First-principles data

Ba1 In1 O6 Te1 (#149) by DFT-LDA (remark: doubtful: it includes the strain energy of another functional's geometry) -> energy of formation -1.88 eV per atom
Al1 Co1 Y2 (#123) by r2SCAN meta-GGA -> density of states within about 0.4 eV of the Fermi level 0.479 states/eV per atom, spin polarisation near the Fermi level 16.07 %, largest spin moment on one atom 1.566 μB
Al1 Pt1 Zr1 (#190), neutral xenon interstitial defect, 36 atoms/cell by DFT (PBEsol) (remark: doubtful: the average over energy may be far from the value at the Fermi level itself, and can even change the other way) -> density of states within about 0.4 eV of the Fermi level 0.464 states/eV per atom
Ta6NbN7 (Amm2), neutral N vacancy (site 4 of 4), 28-atom cell, from the pure elements by r2SCAN meta-GGA -> defect formation energy 5.13 eV
K2YScTe8 (P422) by DFT-LDA -> volume 31.2 Å³ per atom
Mo1 Sb4 V1 (#8), rhenium substituting for molybdenum, 1 out of 6 by optB88-vdW (remark: doubtful: it includes the strain energy of another functional's geometry) -> substitution energy 1.12 eV
In1 Mg2 Rh3 (#65) by DFT (PBEsol) -> energy of formation -0.46 eV per atom
Au1 Ga1 Mg6 (#139) by r²SCAN+D3(BJ) -> density of states within about 0.2 eV of the Fermi level 0.325 states/eV per atom
Pt3 Rh1 (#69) by r2SCAN meta-GGA -> lattice constant a 5.520 Å, lattice constant b 5.527 Å, lattice constant c 7.812 Å, density 19.18 g/cm³, mean distance to the nearest neighbour 2.760 Å, mean distance from Pt to its 12 nearest neighbours 2.762 Å
Ba2Pd4InSn3 (C222), Au substituting for Pd (site 2 of 3), 1 in 12 by v2-sregTM -> density of states within about 0.4 eV of the Fermi level 0.585 states/eV per atom
C1 Cr2 N3 W2 (#187), molybdenum substituting for tungsten, Mo doping level: 25% by DFT (PBEsol) -> density of states within about 0.4 eV of the Fermi level 0.551 states/eV per atom
Fe1 Pt1 Rh2 (100) (#119), 7.6 Å thick film by SevenNet-0 (machine-learned potential) -> surface energy 1.94 J/m²